1. hydroxylated monoclinic HfO2(-111), with 2.3 terminal OH and 2.3 bridging OH per nm², band of the Hf-Cl stretch of Cl bonded to Hf (2 modes per cell) at the reacting site after the step O-HfCl3* + H2O → O-HfCl2(OH)* + HCl (earlier: HfCl4 binds at O-H and loses Cl as HCl), 1.3 nm² cell: PBEsol (remark: the product may have lower forms) mean length of the stretching bonds 2.347 Å
2. pristine Ir(111), band of the antisymmetric C-H stretch of CH2 bonded to C and Zn (mixed with the antisymmetric C-H stretch of CH3 bonded to C; one mode per cell) at the reacting site before the step ZnEt* → Zn* + Et* (earlier: ZnEt2 dissociates at its bond to Et), computational cell 1.0 nm² in area: rev-vdW-DF2 mean length of the stretching bonds 1.103 Å
3. pristine Ru(0001), band of the antisymmetric C-H stretch of CH2 bonded to C and three Ru (one mode per cell) at the reacting site after the step ZnEt* → Zn* + Et* (earlier: ZnEt2 dissociates at its bond to Et), computational cell 1.0 nm² in area: r2SCAN+rVV10 (remark: the product may have lower forms) mean length of the stretching bonds 1.153 Å, Cartesian force constant between the bond's two atoms (along the bond) 17.1 eV/Å²
4. OH/H-terminated Si(100)-(2×1) (one of each per dimer, all OH on the same side of the dimer row), band of the antisymmetric Hf-Cl stretch of Cl bonded to Hf (one mode per cell) at the reacting site after the step O-H* + O-HfCl3* → (O)2HfCl2* + HCl (earlier: HfCl4 binds at O-H and loses Cl as HCl), computational cell 1.2 nm² in area: PBEsol (remark: the product may have lower forms) mean length of the stretching bonds 2.326 Å
5. amorphous InGaZnO4 with a surface OH density of 6.9 nm⁻², band of the Ga-O stretch of OH bonded to Ga (one mode per cell) at the reacting site before the step O-H* + O-SiMe2(NMe2)* → (O)2SiMe2* + HNMe2 (earlier: SiMe2(NMe2)2 binds at O-H and loses NMe2 as HNMe2), computational cell 1.2 nm² in area: r2SCAN+rVV10 (remark: one small patch, and a learned potential made the glass) mean length of the stretching bonds 1.828 Å, Cartesian force constant between the bond's two atoms (along the bond) 16.1 eV/Å²
6. hydroxylated α-Al2O3(0001), with 15.3 bridging OH per nm², band of the Si-O stretch of O bonded to two Al and Si (mixed with the bend of OH bonded to two Al; skeletal bend at Si bonded to three C and O; one mode per cell) at the reacting site before the step O-SiMe3* + TiCl4 → O-TiCl3* + SiMe3Cl (earlier: SiMe3(NMe2) binds at O-H and loses NMe2 as HNMe2), 1.4 nm² cell: r2SCAN+rVV10 mean length of the stretching bonds 1.650 Å, Cartesian force constant between the bond's two atoms (along the bond) 22.7 eV/Å², share of the named motion in the band 34 %
7. (101) surface of α-cristobalite SiO2 with 4.9 Q³ silanols/nm², band of the Si-O stretch of OH bonded to Hf and Si (one mode per cell) at the reacting site after the step O-HfBr3* + H2S → O-HfBr2(SH)* + HBr (earlier: HfBr4 binds at O-H and loses Br as HBr), computational cell 1.6 nm² in area: r2SCAN+rVV10 (remark: the product may have lower forms) mean length of the stretching bonds 1.678 Å, Cartesian force constant between the bond's two atoms (along the bond) 18.3 eV/Å²
8. pristine Rh(111), band of the Rh-O stretch of O bonded to Mo and Rh (2 modes per cell) at the reacting site before the step MoO2Cl* → MoO2* + Cl* (earlier: MoO2Cl2 dissociates at its bond to Cl), computational cell 1.0 nm² in area: PBEsol mean length of the stretching bonds 2.079 Å
9. amorphous Si3N4 with 4.3 NH2/nm² and 4.3 NH/nm², band of the symmetric C-H stretch of CH3 bonded to N (the higher in wavenumber of 2 such; one mode per cell) at the reacting site after the step N-H* + Hf(NMe2)4 → N-Hf(NMe2)3* + HNMe2, computational cell 1.2 nm² in area: PBEsol (remark: one small patch, and a learned potential made the glass; the product may have lower forms) mean length of the stretching bonds 1.110 Å
10. Mo(110) bearing 0.5 ML O at threefold hollow sites in a (2×1) arrangement, band of the antisymmetric Mo-O stretch of O bonded to three Mo and Si (the higher in wavenumber of 2 such; one mode per cell) at the reacting site after the step SiMe3(NMe2) → SiMe3* + NMe2*, computational cell 1.1 nm² in area: r2SCAN+rVV10 (remark: the product may have lower forms) mean length of the stretching bonds 2.148 Å, Cartesian force constant between the bond's two atoms (along the bond) 7.0 eV/Å²
11. Ge(100)-(2×1), with one SH and one H on each dimer, and every SH on the same side of the row, band of the symmetric N-C stretch of CH3 bonded to N (3 modes per cell) at the reacting site after the step S-H* + Hf(NMe2)4 → S-Hf(NMe2)3* + HNMe2, 1.3 nm² cell: r2SCAN+rVV10 (remark: the product may have lower forms) mean length of the stretching bonds 1.449 Å, Cartesian force constant between the bond's two atoms (along the bond) 20.3 eV/Å², share of the named motion in the band 74 %
12. hydroxylated MgO(111), with 13.1 bridging OH per nm², band of the O-H stretch of weakly hydrogen-bonded OH bonded to three Mg (2 modes per cell) at the reacting site after the step O-H* + Hf(NMe2)4 → O-Hf(NMe2)3* + HNMe2, 0.9 nm² cell: rev-vdW-DF2 (remark: the product may have lower forms) mean length of the stretching bonds 0.965 Å
13. (NH2 + H)/AlN(10-10) at full coverage (one NH2 atop each surface Al, one H atop each surface N), band of the antisymmetric N-H stretch of weakly hydrogen-bonded NH2 bonded to Hf (one mode per cell) at the reacting site before the step N-H* + N-Hf(NH2)3* → (N)2Hf(NH2)2* + NH3 (earlier: HfCl4 binds at N-H and loses Cl as HCl, then NH3 replaces the grafted group's Cl with NH2, releasing HCl (three times)), computational cell 0.9 nm² in area: r2SCAN+rVV10 mean length of the stretching bonds 1.015 Å, Cartesian force constant between the bond's two atoms (along the bond) 40.7 eV/Å², hydrogen-bond length from H to N 2.43 Å
14. hydroxylated m-ZrO2(001) with 7.5 bridging OH/nm², band of the O-H stretch of weakly hydrogen-bonded OH bonded to two Zr (one mode per cell) at the reacting site after the step O-H* + MoO2Cl2 → O-MoO2Cl* + HCl, computational cell 1.1 nm² in area: r2SCAN+rVV10 (remark: the product may have lower forms) mean length of the stretching bonds 0.966 Å, Cartesian force constant between the bond's two atoms (along the bond) 46.9 eV/Å², hydrogen-bond length from H to Cl 2.44 Å